Simulation summary

Calculations on a (11-20)-oriented surface of Nb3 Sn2 V4 (space group P-3m1) (film 6.7 angstroms in thickness) with GGA-PBEsol yield a work function φ of 4.42 eV.